{"formula": "Ag2YInTe4", "sg": "No. 17", "case": "2 + 2 superlattice", "xc": "GGA-PBE", "hole mass (harmonic mean over directions) [m_e]": 0.500}
{"formula": "ordered Zr0.5Hf0.5O2", "sg": "No. 65", "xc": "GGA-PBE", "hole mass (harmonic mean over directions) [m_e]": 2.056}
{"formula": "SbAsS2I2", "sg": "P21/m", "case": "2 + 2 superlattice", "xc": "PBE+D3(BJ)", "hole mass (harmonic mean over directions) [m_e]": 0.522}
{"formula": "Al3Ga3P2As4", "sg": "No. 115", "case": "1 + 1 superlattice", "xc": "PBE+D3", "hole mass (harmonic mean over directions) [m_e]": 0.182}